crystal; space group; system; theory; remark; result
amorphous In-Ga-Zn oxide (In:Ga:Zn = 4:2:3); -; "In atom (with a share of the trapped electrons; neighbours O at 2.12, 2.23 and 2.30 Å; nearest metal In at 2.99 Å; 3.58 Å from the defect) at an O vacancy holding one H (charge -1; as H on metal; the missing O was bonded to 1 In, 1 Ga and 2 Zn; nearest metals Ga at 1.7 Å, Zn at 2.1 Å, In at 2.5 Å, Zn at 2.9 Å and Zn at 3.5 Å)"; LAK ΔSCF on r2SCAN geometries; "not checked against measurements; a learned potential made the glass; it may ionize in a larger cell; metals trap two of the electrons, and in HSE06 such forms are almost never as stable as charge +1; without the cell's charged background, about 0.2 eV higher per unit of positive charge"; indium 3d core-level binding energy minus its mean value in the film without defects -0.23 eV
a-In–Ga–Zn–O with cation ratio In:Ga:Zn = 5:1:3; -; "In atom (neighbours O at 2.10, 2.11, 2.12, 2.12 and 2.17 Å; nearest metal In at 3.03 Å), quenched sample no. 2, free of defects"; r2SCAN ΔSCF; "not checked against measurements; a learned potential made the glass"; indium 3d core-level binding energy minus its mean value in the film without defects -0.05 eV
a-In–Ga–Zn–O with cation ratio In:Ga:Zn = 5:1:6; -; "In atom (neighbours O at 2.12, 2.14, 2.16, 2.16 and 2.22 Å; nearest metal Zn at 3.05 Å; 2.89 Å from the defect) at interstitial H (charge +1; as a hydroxyl; nearest metals Zn at 2.6 Å, Ga at 2.7 Å, Zn at 2.8 Å, Zn at 2.8 Å and In at 2.9 Å)"; LAK ΔSCF on r2SCAN geometries; "not checked against measurements; a learned potential made the glass; without the cell's charged background, about 0.2 eV higher per unit of positive charge"; indium 3d core-level binding energy minus its mean value in the film without defects 0.97 eV
amorphous InGaZnO4 of low density (5.53 g/cm³); -; "In atom (with a share of the trapped electrons; neighbours O at 2.15, 2.21 and 2.26 Å; nearest metal Zn at 3.05 Å; 1.56 Å from the defect) at an O vacancy (charge 0; the missing O was bonded to 2 In and 1 Zn; nearest metals In at 1.6 Å, In at 1.9 Å, Zn at 3.4 Å, Zn at 3.4 Å and Zn at 3.5 Å)"; HSE06 ΔSCF on r2SCAN geometries; "not checked against measurements; a learned potential made the glass"; indium 3d core-level binding energy minus its mean value in the film without defects -0.23 eV
overlayer of Al₂O₃ on (001)-oriented InAs terminated by indium atoms; -; "In atom (bonded to 4 As at 2.63 to 2.64 Å; 6.7 Å into the InAs from the interface) in a stack"; HSE06 ΔSCF; "atoms' shifts narrowly missed their lab check; one small model of the interface"; EB − ⟨EB⟩ for In 3d (average taken inside the InAs) 0.00 eV
bixbyite diindium trioxide; -; silver on the indium site, charge +2, on the In site with 6 O at 2.18 Å, atom: In with 6 O at 2.12 to 2.29 Å, 3.4 Å from the defect; PBEsol ΔSCF on r2SCAN geometries; such values missed their lab check, which had only other elements; "ΔEB(In 3d) relative to the same site in the perfect lattice 0.63 eV; In 3d core-level binding energy shift relative to the average over In sites in the perfect crystal 0.64 eV"
a-In–Ga–Zn–O with cation ratio In:Ga:Zn = 2:1:2; -; "In atom (with a share of the trapped electrons; neighbours O at 2.20, 2.24, 2.24, 2.32 and 2.39 Å; nearest metal Zn at 2.87 Å; 1.86 Å from the defect) at an O vacancy (charge 0; the missing O was bonded to 2 In, 1 Ga and 1 Zn; nearest metals Zn at 1.5 Å, In at 1.9 Å, Ga at 2.5 Å, In at 2.6 Å and Zn at 3.1 Å)"; r2SCAN ΔSCF; "not checked against measurements; a learned potential made the glass"; indium 3d core-level binding energy minus its mean value in the film without defects -0.13 eV
a-In–Ga–Zn–O with cation ratio In:Ga:Zn = 10:1:1; -; "In atom (neighbours O at 2.01, 2.05, 2.08, 2.26 and 2.34 Å; nearest metal In at 3.27 Å; 2.51 Å from the defect) at an O vacancy (charge +2; the missing O was bonded to 3 In and 1 Zn; nearest metals In at 2.5 Å, In at 2.5 Å, In at 2.6 Å, Zn at 2.7 Å and In at 3.3 Å)"; r2SCAN ΔSCF; "not checked against measurements; a learned potential made the glass; without the cell's charged background, about 0.2 eV higher per unit of positive charge"; indium 3d core-level binding energy minus its mean value in the film without defects 0.19 eV
amorphous In-Ga-O with In:Ga = 1:1; -; "In atom (with a share of the trapped electrons; neighbours O at 2.09, 2.11, 2.11 and 2.13 Å; nearest metal In at 2.83 Å; 2.08 Å from the defect) at an O vacancy holding one H (charge -1; as H on metal; the missing O was bonded to 2 In and 1 Ga; nearest metals In at 1.8 Å, In at 2.1 Å, Ga at 2.1 Å, In at 3.7 Å and Ga at 3.7 Å)"; r2SCAN ΔSCF; "not checked against measurements; a learned potential made the glass; metals trap two of the electrons, and in HSE06 such forms are almost never as stable as charge +1; without the cell's charged background, about 0.2 eV higher per unit of positive charge"; indium 3d core-level binding energy minus its mean value in the film without defects -0.32 eV
a-In–Ga–Zn–O with cation ratio In:Ga:Zn = 2:1:3; -; "In atom (with a share of the trapped electrons; neighbours O at 2.02, 2.23, 2.50 and 2.57 Å; H at 2.39 Å; nearest metal Zn at 2.46 Å; 1.86 Å from the defect) at an O vacancy holding one H (charge -1; as H on metal; the missing O was bonded to 1 In, 1 Ga and 2 Zn; nearest metals In at 1.9 Å, Ga at 1.9 Å, Zn at 2.4 Å, Zn at 2.4 Å and Zn at 3.4 Å)"; r2SCAN ΔSCF; "not checked against measurements; a learned potential made the glass; it may ionize in a larger cell; metals trap two of the electrons, and in HSE06 such forms are almost never as stable as charge +1; without the cell's charged background, about 0.2 eV higher per unit of positive charge"; indium 3d core-level binding energy minus its mean value in the film without defects -0.11 eV
amorphous In-Zn-O with In:Zn = 1:5; -; random atom, free of defects; HSE06 ΔSCF on r2SCAN geometries; "not checked against measurements; a learned potential made the glass"; "mean In 3d core-level binding-energy shift over 4 sites (relative to the In mean in the defect-free film) -0.29 eV; In 3d chemical shift with respect to the average In 3d binding energy in the defect-free film, lowest of 4 sites -0.58 eV; In 3d core-level binding energy shift relative to the In average in the defect-free film (maximum over 4 sites) -0.13 eV; 1-standard-deviation spread of the In 3d XPS chemical shift over 4 sites 0.21 eV; mean O 1s core-level binding-energy shift over 16 sites (relative to the O mean in the defect-free film) 0.02 eV; O 1s chemical shift with respect to the average O 1s binding energy in the defect-free film, lowest of 16 sites -0.58 eV"
a-In–Ga–Zn–O with cation ratio In:Ga:Zn = 3:2:1; -; metal with a share of the trapped electrons at an O vacancy (charge 0); LAK ΔSCF on r2SCAN geometries; "not checked against measurements; a learned potential made the glass; some sites may ionize in a larger cell; some sites aren't minima in HSE06"; "avg. ΔBE(In 3d) (9 In sites, vs. mean In BE of the defect-free film) -0.43 eV; lower end of the range of In 3d binding-energy shifts ΔEb at 9 In sites (zero at the In mean of the film without defects) -1.03 eV; In 3d core-level binding energy shift relative to the In average in the defect-free film (maximum over 9 sites where the atom is In) 0.28 eV; 1σ spread of the In 3d core-level binding-energy shift over 9 sites where that atom is In 0.36 eV"
a-In–Ga–Zn–O with cation ratio In:Ga:Zn = 4:1:1; -; "In atom (with a share of the trapped electrons; neighbours O at 2.06, 2.20, 2.25 and 2.38 Å; nearest metal In at 2.92 Å; 1.62 Å from the defect) at an O vacancy holding one H (charge -1; as H on metal; the missing O was bonded to 3 In and 1 Ga; nearest metals In at 1.6 Å, In at 1.7 Å, In at 2.5 Å, In at 3.3 Å and In at 3.4 Å)"; LAK ΔSCF on r2SCAN geometries; "not checked against measurements; a learned potential made the glass; it may ionize in a larger cell; metals trap two of the electrons, and in HSE06 such forms are almost never as stable as charge +1; without the cell's charged background, about 0.2 eV higher per unit of positive charge"; indium 3d core-level binding energy minus its mean value in the film without defects -0.82 eV
amorphous In-Ga-Zn oxide (In:Ga:Zn = 3:1:2); -; "In atom (neighbours O at 2.06, 2.11, 2.15, 2.22 and 2.25 Å; nearest metal Zn at 3.21 Å), defect-free, quenched sample 5"; LAK ΔSCF on r2SCAN geometries; "not checked against measurements; a learned potential made the glass"; indium 3d core-level binding energy minus its mean value in the film without defects 0.19 eV
amorphous In-Zn-O with In:Zn = 1:3; -; "In atom (with a share of the trapped electrons; neighbours O at 2.08, 2.16 and 2.20 Å; nearest metal Zn at 2.57 Å; 4.0 Å from the defect) at interstitial H (charge -1; as a hydroxyl; nearest metals Zn at 2.2 Å, Zn at 2.3 Å, Zn at 2.4 Å, Zn at 2.6 Å and In at 2.8 Å)"; HSE06 ΔSCF on r2SCAN geometries; "not checked against measurements; a learned potential made the glass; it may ionize in a larger cell; metals trap two of the electrons, and in HSE06 such forms are almost never as stable as charge +1; without the cell's charged background, about 0.2 eV higher per unit of positive charge"; indium 3d core-level binding energy minus its mean value in the film without defects -0.53 eV
a-In–Ga–Zn–O with cation ratio In:Ga:Zn = 3:1:1; -; "In atom (with a share of the trapped electrons; neighbours O at 2.08, 2.16 and 2.18 Å; nearest metal Ga at 2.69 Å; 3.93 Å from the defect) at interstitial H (charge -1; as a hydroxyl; nearest metals In at 2.4 Å, In at 2.5 Å, In at 2.9 Å, Ga at 2.9 Å and Ga at 3.3 Å)"; LAK ΔSCF on r2SCAN geometries; "not checked against measurements; a learned potential made the glass; metals trap two of the electrons, and in HSE06 such forms are almost never as stable as charge +1; without the cell's charged background, about 0.2 eV higher per unit of positive charge"; indium 3d core-level binding energy minus its mean value in the film without defects -0.53 eV
a-In–Ga–Zn–O with cation ratio In:Ga:Zn = 2:1:1; -; "In atom (with a share of the trapped electrons; neighbours O at 2.14, 2.28 and 2.31 Å; nearest metal In at 3.00 Å; 2.92 Å from the defect) at an O vacancy holding one H (charge -1; as H on metal; the missing O was bonded to 4 In; nearest metals In at 1.9 Å, In at 2.4 Å, In at 2.7 Å, In at 2.9 Å and In at 3.5 Å)"; r2SCAN ΔSCF; "not checked against measurements; a learned potential made the glass; it may ionize in a larger cell; metals trap two of the electrons, and in HSE06 such forms are almost never as stable as charge +1; without the cell's charged background, about 0.2 eV higher per unit of positive charge"; indium 3d core-level binding energy minus its mean value in the film without defects -0.75 eV
rutile tin(IV) oxide; -; antimony on the tin site next to indium on the tin site, charge 0, atom: In with 6 O at 2.11 to 2.19 Å, part of the defect; PBEsol ΔSCF on r2SCAN geometries; such values missed their lab check, which had only other elements; ΔEB(In 3d) relative to In_Sn (q = -1) 0.49 eV
amorphous In₃GaZn₂O₈ capped with amorphous Al₂O₃; -; "In atom (bonded to 5 O at 2.06 to 2.31 Å and 1 F at 2.27 Å; bonded to the added F; 6.6 Å into the amorphous In3GaZn2O8 from the interface) at an O vacancy with added 2 F (charge 0; 6.6 Å into the amorphous In3GaZn2O8 from the interface) in a stack"; PBEsol ΔSCF on HSE06 geometries; "atoms' shifts narrowly missed their lab check; one small model of the interface; includes a wider rearrangement of the stack"; "In 3d binding energy shift with respect to the same atom without the defect 0.37 eV; ΔEB^initial(In 3d) vs. the same atom without the defect 0.31 eV; In 3d chemical shift due to final-state effects, relative to the same atom in the defect-free system 0.06 eV"
amorphous In-Ga-Zn oxide (In:Ga:Zn = 1:2:1); -; "In atom (with a share of the trapped electrons; neighbours O at 2.12, 2.14, 2.22, 2.31 and 2.52 Å; nearest metal Ga at 2.60 Å; 4.31 Å from the defect) at interstitial H (charge -1; as a hydroxyl; nearest metals Ga at 2.4 Å, In at 2.5 Å, Ga at 2.8 Å, Ga at 2.9 Å and In at 3.0 Å)"; HSE06 ΔSCF on r2SCAN geometries; "not checked against measurements; a learned potential made the glass; it may ionize in a larger cell; metals trap two of the electrons, and in HSE06 such forms are almost never as stable as charge +1; includes a lasting rearrangement of the glass; without the cell's charged background, about 0.2 eV higher per unit of positive charge"; indium 3d core-level binding energy minus its mean value in the film without defects -1.03 eV
a-In–Ga–Zn–O with cation ratio In:Ga:Zn = 2:2:1; -; "In atom (neighbours O at 2.11, 2.12, 2.14, 2.17 and 2.18 Å; nearest metal Zn at 3.13 Å; 3.02 Å from the defect) at interstitial H (charge +1; as a hydroxyl; nearest metals In at 2.5 Å, In at 2.7 Å, In at 2.7 Å, In at 2.7 Å and Zn at 2.7 Å)"; LAK ΔSCF on r2SCAN geometries; "not checked against measurements; a learned potential made the glass; includes a lasting rearrangement of the glass; without the cell's charged background, about 0.2 eV higher per unit of positive charge"; indium 3d core-level binding energy minus its mean value in the film without defects 0.14 eV
CuAu-I ordered In₀.₅Ga₀.₅As; P4̄m2; arsenic vacancy, In and Ga in alternate (001) planes (the real alloy is mostly random), charge +1, atom: In with 3 As at 2.68 to 2.75 Å and 1 In at 3.04 Å, 2.1 Å from the defect; PBEsol ΔSCF on r2SCAN geometries; "such values missed their lab check, which had only other elements; one k-point can split like atoms by about 0.3 eV; less sure, as charge may have moved towards the hole"; In 3d XPS chemical shift relative to the defect-free host 0.11 eV
amorphous In-Ga-O with In:Ga = 3:1; -; "In atom (neighbours O at 2.07, 2.10, 2.14, 2.22 and 2.29 Å; nearest metal Ga at 3.03 Å), quenched sample no. 2, free of defects"; HSE06 ΔSCF on r2SCAN geometries; "not checked against measurements; a learned potential made the glass"; indium 3d core-level binding energy minus its mean value in the film without defects -0.12 eV
amorphous InGa₃Zn₂O₈ capped with amorphous Al₂O₃; -; "In atom (bonded to 5 O at 2.03 to 2.31 Å; 3.1 Å from the defect's centre; 2.4 Å into the amorphous InGa3Zn2O8 from the interface) at an O vacancy with added 2 H (charge +4; 0.7 Å into the amorphous InGa3Zn2O8 from the interface) in a stack"; PBEsol ΔSCF on HSE06 geometries; "atoms' shifts narrowly missed their lab check; one small model of the interface; includes a wider rearrangement of the stack; the passivant doesn't stay bonded at the defect"; "In 3d binding energy shift with respect to the same atom without the defect 0.83 eV; ΔEB^initial(In 3d) vs. the same atom without the defect 0.92 eV; In 3d chemical shift due to final-state effects, relative to the same atom in the defect-free system -0.09 eV"
amorphous InGa₃Zn₂O₈ capped with amorphous HfO₂; -; "In atom (bonded to 5 O at 2.04 to 2.27 Å; 2.3 Å from the defect's centre; 3.4 Å into the amorphous InGa3Zn2O8 from the interface) at an O vacancy (charge +2; 4.1 Å into the amorphous InGa3Zn2O8 from the interface) in a stack"; HSE06 ΔSCF; "atoms' shifts narrowly missed their lab check; one small model of the interface; includes a wider rearrangement of the stack; atoms move off their sites"; In 3d binding energy shift with respect to the same atom without the defect 1.10 eV
amorphous In-Zn-O with In:Zn = 2:1; -; "In atom (neighbours O at 2.04, 2.11, 2.21 and 2.36 Å; H at 1.82 Å; nearest metal Zn at 3.10 Å; 1.82 Å from the defect) at interstitial H (charge -1; as H on metal; nearest metals In at 1.8 Å, In at 2.1 Å, In at 2.7 Å, Zn at 3.1 Å and Zn at 3.4 Å)"; r2SCAN ΔSCF; "not checked against measurements; a learned potential made the glass; usually not the lowest form at this charge; without the cell's charged background, about 0.2 eV higher per unit of positive charge"; indium 3d core-level binding energy minus its mean value in the film without defects 0.23 eV
amorphous In-Ga oxide (In:Ga = 1:5); -; "In atom (with a share of the trapped electrons; neighbours O at 2.14, 2.26, 2.36 and 2.56 Å; nearest metal Ga at 2.58 Å; 4.13 Å from the defect) at interstitial H (charge -1; as a hydroxyl; nearest metals Ga at 2.6 Å, Ga at 2.6 Å, Ga at 2.7 Å, Ga at 2.8 Å and Ga at 2.8 Å)"; LAK ΔSCF on r2SCAN geometries; "not checked against measurements; a learned potential made the glass; metals trap two of the electrons, and in HSE06 such forms are almost never as stable as charge +1; includes a lasting rearrangement of the glass; without the cell's charged background, about 0.2 eV higher per unit of positive charge"; indium 3d core-level binding energy minus its mean value in the film without defects -0.17 eV